With LDA, we obtain for ScNi$_3$Al$_4$ in Im-3m an energy of formation of -0.33 eV/atom.
With PBEsol+D3(BJ), we obtain for ordered Cd$_{0.25}$Zn$_{0.75}$Se$_{0.5}$Te$_{0.5}$ in Cm an energy of formation of -0.41 eV/atom.